When NiSiTa [F-43m, #216] is calculated with PBE, the density of states within about 0.2 eV of the Fermi level is 0.711 states/eV per atom and the mean Fermi velocity is 3.896 10⁵ m/s.

When TaMo4 [Fmmm] is calculated with PBE, the density of states within about 0.2 eV of the Fermi level is 0.545 states/eV per atom.

We ran PBEsol on the (110) facet of Fe2PdPt [Pmmm, #47] (4.3 Å film) and found that its density of states within about 0.2 eV of the Fermi level is 0.895 states/eV per atom, its spin polarisation near the Fermi level is -64.61 % and its largest spin moment on one atom is 3.007 μB.

We ran PBEsol on Mo3W [Cmmm, #65] and found that its density of states within about 0.2 eV of the Fermi level is 0.579 states/eV per atom and its mean Fermi velocity is 7.354 10⁵ m/s.

We ran PBEsol on FeNi [R-3m, #166] (remark: doubtful) and found that its density of states within about 0.2 eV of the Fermi level is 0.852 states/eV per atom.

When the (100) facet of GePt2Si [Pmma, #51] (7.3 Å film) is calculated with LDA, the density of states within about 0.2 eV of the Fermi level is 0.273 states/eV per atom.

We ran PBE on the (110) facet of AlCoCu [F-43m, #216] (9.8 Å film) (remark: doubtful: the cells may differ in a second way, such as a distortion that only some of them made, so their differences needn't come from the stated change) and found that its density of states within about 0.2 eV of the Fermi level is 1.012 states/eV per atom, its spin polarisation near the Fermi level is -44.05 % and its largest spin moment on one atom is 1.307 μB.

When the (10-10) facet of C2CrMo [P-3m1, #164] (9.7 Å film) is calculated with revPBE (remark: doubtful), the density of states within about 0.2 eV of the Fermi level is 0.533 states/eV per atom.

When the (100) surface of SnGe [Fmmm] (5.5 Å film) is calculated with PBE (remark: doubtful), the density of states within about 0.2 eV of the Fermi level is 0.446 states/eV per atom.

When the (001) facet of cubic NZr (13.8 Å film) is calculated with PBEsol, the density of states within about 0.2 eV of the Fermi level is 0.292 states/eV per atom.

We ran AM05 on CrB-type BaPb and found that its density of states within about 0.2 eV of the Fermi level is 0.370 states/eV per atom.

We ran PW91 on a slab cut parallel to the (010) plane of CoFe (about 10 Å thick ({110} on the underlying cubic axes), with Ru for the outermost Fe) and found that its density of states within about 0.2 eV of the Fermi level is 1.217 states/eV per atom, its spin polarisation near the Fermi level is -36.79 % and its largest spin moment on one atom is 2.593 μB.

We ran PBEsol on a slab cut parallel to the (11-20) plane of BBeZr (about 8 Å thick (on the ordered crystal's own axes)) and found that its density of states within about 0.2 eV of the Fermi level is 0.489 states/eV per atom.

When the (001) facet of C2N5Ti7 [C2/m, #12] (13.2 Å film) is calculated with PBEsol, the density of states within about 0.2 eV of the Fermi level is 0.338 states/eV per atom.

When CuAu-type BiLi is calculated with rSCAN (remark: doubtful), the density of states within about 0.2 eV of the Fermi level is 0.302 states/eV per atom.

We ran PBE on the (11-20) facet of CoNiSi4 [R-3m, #166] (3.8 Å film) (remark: doubtful) and found that its density of states within about 0.2 eV of the Fermi level is 0.506 states/eV per atom.

We ran PBEsol on the (010) surface of La2PtAuAl6 [Cm] (8.7 Å film) and found that its density of states within about 0.2 eV of the Fermi level is 0.657 states/eV per atom.

We ran WC on a slab cut parallel to the (010) plane of O4SiSn (about 10 Å thick ({110} on the underlying tetragonal axes), with Se for the outermost O) and found that its density of states within about 0.2 eV of the Fermi level is 0.166 states/eV per atom.

We ran LDA on the (100) facet of AsGaNi2 [Pmn21, #31] (3.5 Å film) and found that its density of states within about 0.2 eV of the Fermi level is 0.799 states/eV per atom.

When hexagonal NiSe [P63/mmc, #194] is calculated with PW91, the density of states within about 0.2 eV of the Fermi level is 0.706 states/eV per atom and the mean Fermi velocity is 3.715 10⁵ m/s.

When the (111) surface of Ir2P [Fm-3m] (12.9 Å film) is calculated with PBE, the density of states within about 0.2 eV of the Fermi level is 0.420 states/eV per atom.

We ran PBE on the (100) surface of W2MoSi6 [C2/m] (3.9 Å film) and found that its density of states within about 0.2 eV of the Fermi level is 1.119 states/eV per atom.

We ran PBEsol on the (110) facet of Cu (13.9 Å film) and found that its density of states within about 0.2 eV of the Fermi level is 0.291 states/eV per atom.

We ran PBE on the (11-20) facet of CNZr2 [R-3m, #166] (6.6 Å film) and found that its density of states within about 0.2 eV of the Fermi level is 0.519 states/eV per atom.

We ran r²SCAN on the (001) facet of HfSi6Ta2 [C222, #21] (13.3 Å film) and found that its density of states within about 0.2 eV of the Fermi level is 0.452 states/eV per atom.

We ran r²SCAN on HfTiSi4 [Amm2] and found that its density of states within about 0.2 eV of the Fermi level is 0.204 states/eV per atom.

When the (11-20) surface of WCo [P-6m2] (8.1 Å film) is calculated with RPBE, the density of states within about 0.2 eV of the Fermi level is 1.107 states/eV per atom, the spin polarisation near the Fermi level is -13.39 % and the largest spin moment on one atom is 0.937 μB.

We ran PBE on the (11-20) facet of AuPd [R-3m, #166] (4.2 Å film) and found that its density of states within about 0.2 eV of the Fermi level is 1.026 states/eV per atom.

When the (10-10) facet of HfN3Zr2 [P-3m1, #164] (5.5 Å film) is calculated with PBE, the density of states within about 0.2 eV of the Fermi level is 0.483 states/eV per atom.

When the (11-20) surface of PtAg3Cu4 [R3m] (5.4 Å film) is calculated with r²SCAN, the density of states within about 0.2 eV of the Fermi level is 0.354 states/eV per atom.

When an atomically thin sheet of NbSSe [P63mc, #186] (4 layers) is calculated with PBE, the density of states within about 0.2 eV of the Fermi level is 0.870 states/eV per atom.

We ran PBE on the (10-10) facet of NiRu [R-3m, #166] (3.7 Å film) and found that its density of states within about 0.2 eV of the Fermi level is 2.015 states/eV per atom.